We ran r²SCAN+rVV10 on a WSe2(0001)/AgScSe2(10-10) stack and found that its work per unit area to separate the interface into two free surfaces is 0.253 J/m2, its d_min (film–substrate) is 3.40 Å and its interfacial dipole energy is -0.0453 eV.
We ran r²SCAN+rVV10 on a RuO2(110)/ZnF2(110) stack (remark: this method failed a lab check: work of separation) and found that its work per unit area to separate the interface into two free surfaces is 1.85 J/m2.
When a hexagonal BN(0001)/WSe2(0001) stack is calculated with r²SCAN+rVV10, the work per unit area to separate the interface into two free surfaces is 0.354 J/m2, the d_min (film–substrate) is 3.47 Å and the interfacial dipole energy is -0.211 eV.
We ran r²SCAN+rVV10 on a MgAg(110)/hexagonal GaN(11-20) stack (remark: this method failed a lab check: work of separation) and found that its work per unit area to separate the interface into two free surfaces is 2.11 J/m2.
When a Rh(100)/LuS(100) stack is calculated with r²SCAN+rVV10, the work per unit area to separate the interface into two free surfaces is 3.71 J/m2, the d_min (film–substrate) is 2.87 Å and the contact potential is 2.78 eV.
When a TiW(100) [bcc (100)]/TaC(100) stack is calculated with r²SCAN+rVV10, the work per unit area to separate the interface into two free surfaces is 5.15 J/m2, the d_min (film–substrate) is 2.05 Å and the contact potential is 0.294 eV.
We ran r²SCAN+rVV10 on an ilmenite-type CaSnO3(10-14)/SiGe(110) stack and found that its work per unit area to separate the interface into two free surfaces is 2.09 J/m2, its d_min (film–substrate) is 1.67 Å and its interfacial dipole energy is -0.829 eV.
We ran r²SCAN+rVV10 on a NaBr(100)/cubic GeTe(100) stack, fit 2 and found that its work per unit area to separate the interface into two free surfaces is 0.244 J/m2, its d_min (film–substrate) is 3.43 Å and its interfacial dipole energy is -0.0797 eV.
When a Ta3Al2C(100)/hexagonal CdS(11-20) stack is calculated with r²SCAN+rVV10 (remark: this method failed a lab check: work of separation), the work per unit area to separate the interface into two free surfaces is 1.84 J/m2.
We ran r²SCAN+rVV10 on a LiI(111)/CaAgAs(10-10) stack and found that its work per unit area to separate the interface into two free surfaces is 1.03 J/m2, its d_min (film–substrate) is 2.71 Å and its interfacial dipole energy is -0.379 eV.
We ran r²SCAN+rVV10 on a CdF2(110)/Lu2O3(110) stack and found that its work per unit area to separate the interface into two free surfaces is 2.40 J/m2, its d_min (film–substrate) is 2.16 Å and its interfacial dipole energy is 0.326 eV.
We ran r²SCAN+rVV10 on a VB(010)/V2B3(010) stack and found that its work per unit area to separate the interface into two free surfaces is 8.47 J/m2, its d_min (film–substrate) is 2.30 Å and its contact potential is -0.172 eV.
We ran r²SCAN+rVV10 on a RbCl(110)/CsS(011) stack and found that its work per unit area to separate the interface into two free surfaces is 0.277 J/m2, its d_min (film–substrate) is 3.24 Å and its interfacial dipole energy is 0.355 eV.
We ran r²SCAN+rVV10 on a ScAlN2(010) [wurtzite (10-10)]/hexagonal BN(0001) stack and found that its work per unit area to separate the interface into two free surfaces is 0.710 J/m2, its d_min (film–substrate) is 1.61 Å and its interfacial dipole energy is -0.278 eV.
We ran r²SCAN+rVV10 on a ScTaO4(110)/K2SO4(010) stack and found that its work per unit area to separate the interface into two free surfaces is 0.761 J/m2, its d_min (film–substrate) is 2.19 Å and its interfacial dipole energy is 0.724 eV.
We ran r²SCAN+rVV10 on a hexagonal NbN(10-10)/CaS(100) stack (remark: this method failed a lab check: work of separation) and found that its work per unit area to separate the interface into two free surfaces is 0.413 J/m2.